When Al3 In1 O8 Zn2 [R$\bar{3}$m] is calculated with r2SCAN, the E$_{f}$ is -2.61 eV/atom.
We ran PBEsol on Al2 Co3 Ni1 [Amm2] and found that its E$_{f}$ is -0.33 eV/atom.
When B2 N3 Sb1 [P6$_{3}$/mmc] is calculated with rev-vdW-DF2, the E$_{f}$ is 0.51 eV/atom.
When KAsO2 [R-3m] is calculated with PBE, the E$_{f}$ is -1.02 eV/atom.
We ran PET-MAD-S 1.6 (machine-learned potential) on In3Ga5N8 [P3m1] and found that its E$_{f}$ is -0.39 eV/atom.
We ran AM05 on C1 O6 Si2 [C222] (remark: doubtful: it includes the strain energy of another functional's geometry) and found that its E$_{f}$ is -1.97 eV/atom.
When Ga4 S2 Se1 Te1 [Fmm2] is calculated with r2SCAN, the E$_{f}$ is -0.43 eV/atom.
Experiment gives CaTiO3 (orthorhombic perovskite, Pnma) a formation enthalpy of -1660.6 kJ/mol, or -3.4423 eV/atom (298 K). When tetragonal CaTiO$_{3}$ [I4/mcm] is calculated with PBE, the E$_{f}$ is -3.14 eV/atom.
When PtCdSb3 [I4mm] is calculated with r2SCAN (remark: doubtful: it includes the strain energy of another functional's geometry), the E$_{f}$ is 0.10 eV/atom.
We ran PBE+D3 on Mg1 O3 Zn2 [P3m1] (P3m1 configuration, 17% heteroatomic pairs) and found that its E$_{f}$ is -1.88 eV/atom.
When CuAg [Pm-3m] is calculated with PBEsol, the E$_{f}$ is 0.12 eV/atom.
When Se1 Te1 W1 [P$\bar{3}$m1] (P$\bar{3}$m1 configuration, 25% heteroatomic pairs) is calculated with PBE (remark: doubtful: it includes the strain energy of another functional's geometry), the E$_{f}$ is -0.20 eV/atom.
We ran r²SCAN+D3(BJ)-ATM on ScAlN2 [R-3m] and found that its E$_{f}$ is -1.79 eV/atom.
When C1 Si2 Sn3 [I$\bar{4}$m2] is calculated with SevenNet-l3i5 (machine-learned potential), the E$_{f}$ is 0.52 eV/atom.
When Ga2 Ge2 Li1 Mg1 [P3m1] is calculated with PBE (remark: doubtful: it includes the strain energy of another functional's geometry), the E$_{f}$ is -0.10 eV/atom.
When Re1 S6 W1 [P4/m] is calculated with PBEsol, the E$_{f}$ is -0.24 eV/atom.
We ran PBEsol on N3 Ti2 Zr1 [P2/m] and found that its E$_{f}$ is -1.90 eV/atom.
When GaAl [Pm-3m] is calculated with PBE (remark: doubtful: it includes the strain energy of another functional's geometry), the E$_{f}$ is 0.09 eV/atom.
When Nb1 S1 Se1 [P$\bar{3}$m1] is calculated with LDA (remark: doubtful: it includes the strain energy of another functional's geometry), the E$_{f}$ is -1.06 eV/atom.
When Cu12 La1 Ni1 [Fm$\bar{3}$c] is calculated with PBE, the E$_{f}$ is -0.10 eV/atom.
When ordered ZnS$_{0.2}$Te$_{0.8}$ [R3m] is calculated with PBEsol (remark: doubtful: it includes the strain energy of another functional's geometry), the E$_{f}$ is -0.42 eV/atom.
When Ga1 In2 Sb3 [Imm2] is calculated with PBEsol, the E$_{f}$ is -0.08 eV/atom.
When Li2 Na2 O1 Se1 [R$\bar{3}$m] is calculated with MACE-MPA-0 (machine-learned potential), the E$_{f}$ is -1.10 eV/atom.
When Cr1 Hf2 N4 Zr1 [Pmm2] is calculated with MACE-MPA-0 (machine-learned potential), the E$_{f}$ is -1.44 eV/atom.